Calculated properties

a CuIrS₂(112̄0) slab (space group #166) (3.6 Å film) was studied in PBEsol, where its E_surf equals 0.90 J/m2. a CrAl₃(0001) slab (space group #194) (9.1 Å film) was studied in CHGNet 0.3.0 (machine-learned potential), where its E_surf equals 0.61 J/m2. a BeHg₅Te₆(010) slab (space group #8) (6.7 Å film) was studied in SCAN+rVV10 (remark: doubtful: it includes the strain energy of another functional's geometry), where its E_surf equals 0.23 J/m2. Within optB88-vdW, the (100) surface of Y2SiS (space group I41/amd) (11.2 Å film) (remark: doubtful: it includes the strain energy of another functional's geometry) is found to have an E_surf of 0.96 J/m2. an YCuP(112̄0) slab (space group #187) (5.8 Å film) was studied in r2SCAN+SOC, where its E_surf equals 1.54 J/m2. Within PBEsol, a Pt₂Cu(0001) slab (space group #194) (19.7 Å film) is found to have an E_surf of 1.30 J/m2. The (101̄0) face of tin arsenide (SnAs) (space group #194) (6.9 Å film) was studied in r2SCAN+D3(BJ), where its E_surf equals 0.69 J/m2. Within r2SCAN, a KAgC₂(110) slab (space group #123) (14.9 Å film) is found to have an E_surf of 0.18 J/m2. a Hf₂CBi(112̄0) slab (space group #194) (8.5 Å film) was studied in HSE12s (remark: doubtful: it includes the strain energy of another functional's geometry), where its E_surf equals 1.67 J/m2. an AuCu₂Zn(110) slab (space group #47) (17.4 Å film) was studied in HSE06 (remark: doubtful: it includes the strain energy of another functional's geometry), where its E_surf equals 1.00 J/m2. a CsAlSe₂(001) slab (space group #15) (11.1 Å film) was studied in WC (remark: doubtful: it includes the strain energy of another functional's geometry), where its E_surf equals 0.44 J/m2. Within LDA, an ordered Cd₀.₅Hg₀.₅O(112̄0) slab (space group #166) (5.2 Å film) is found to have an E_surf of 0.81 J/m2. a Ru₃Rh₂CoAl₆(001) slab (space group #71) (12.5 Å film) was studied in HSE06 (remark: doubtful: it includes the strain energy of another functional's geometry), where its E_surf equals 2.44 J/m2. Within PBEsol, an A-type terbium(III) oxide(0001) slab (11.5 Å film) is found to have an E_surf of 0.88 J/m2. Within PBEsol, the (001) surface of Sc2NiAl4Ge2 (space group I4/mmm) (9.3 Å film) is found to have an E_surf of 1.14 J/m2. a Mg₂Pd₃Sn₂(112̄0) slab (space group #160) (4.5 Å film) was studied in optPBE-vdW (remark: doubtful: it includes the strain energy of another functional's geometry), where its E_surf equals 0.94 J/m2.